Computed values

VCrB2 (Amm2, orthorhombic) | r2SCAN with the coupling to phonons | Sommerfeld coefficient γ in r2SCAN, with any correction for spin-orbit coupling 8.58 mJ/(mol K²)